ordered GaTe0.5Se0.5 in No. 186, Ga(Te)[0], 32 atoms/cell
functional: PBE+D3(BJ)
mean outward NN displacement Δr around the defect: 0.065 Å
largest displacement magnitude among host-lattice atoms: 0.095 Å

Al2InGaTeSe3 in Cm, sheet, 4 layers
functional: r²SCAN+D3(BJ)-ATM
cleaving energy: 0.21 J/m^2

ordered Hf0.5Zr0.5Se2 in No. 11, two-dimensional crystal, 2L
functional: HSE03
ionization potential: 5.85 eV

hcp Cd in P63/mmc
functional: DFT (PBE)
lattice parameter a: 3.020 Å
cell length c: 5.684 Å
D_calc: 8.316 g/cm3
mean NN distance: 3.020 Å
minimum nearest-neighbour distance: 3.020 Å
lab value: a = 2.979, c = 5.618 Å (HCP), density = 8.6 g/cm³ (298 K, rounded value)

ordered Sn0.5Ge0.125Si0.375 in No. 25, As(Si) (site 1 of 3), As doping level: 16.7%
functional: DFT-LDA
calculated ε(lowest unoccupied) − ε(highest occupied): 0.000 eV

TaNb2W3C5 in Cm
functional: revPBE
electronic DOS in a window of about ±0.4 eV centered on the Fermi energy: 0.384 states/eV per atom

Mg2Li3, (110)-oriented slab, thickness ≈ 9 Å, Sc substituted for the outermost Li
functional: DFT (PBE)
mean NN distance: 2.953 Å
separation of the outermost nuclei along the surface normal: 8.223 Å
nearest-neighbour separation between a substitutional atom and the host film: 3.050 Å

rutile (TiO2), (001) facet, thickness t = 7.4 Å
functional: SevenNet-l3i5 (machine-learned potential)
γ_surf: 1.51 J/m^2
lab value: TiO2 (rutile, P42/mnm): mean surface energy = 2.2 J/m² (anhydrous surface)

Si3Ge2C in No. 6
functional: DFT (PBE)
electronic DOS in a window of about ±0.4 eV centered on the Fermi energy: 0.126 states/eV per atom
mixing energy relative to SiGe and SiC in the Pm structure: 143.5 meV/atom

IrAgSi2 in Pmn21, neutral Si interstitial, 32-atom cell
functional: r2SCAN meta-GGA
electronic DOS in a window of about ±0.4 eV centered on the Fermi energy: 0.272 states/eV per atom

In2GeSiO7 in No. 8, Ge(i)[0], 33 atoms per supercell, pure elements as reference
functional: PBE+D3(BJ)
remark: doubtful: it includes the strain energy of another functional's geometry
formation energy: 3.45 eV

HfZrN in Pmn21
functional: PET-OMAD-S (machine-learned potential)
volume per atom: 15.4 Å³ per atom

ordered RuGa0.5Al0.5 in No. 123
functional: PW91
electronic DOS in a window of about ±0.2 eV centered on the Fermi energy: 0.842 states/eV per atom
Fermi velocity averaged over the Fermi surface: 4.517 10⁵ m/s

(010)-oriented ordered Hf0.5Ti0.5Si surface in No. 31, thickness t = 19.9 Å
functional: DFT (PBEsol)
γ_surf: 2.85 J/m^2

(010)-oriented ordered GaP0.25As0.75 surface in No. 8, thickness t = 10.1 Å
functional: DFT (PBEsol)
γ_surf: 0.72 J/m^2

PbSnSe2 in R-3m, (11-20) surface, 13.0 Å film
functional: HSE06 hybrid DFT
calculated VBM–CBM gap: 1.15 eV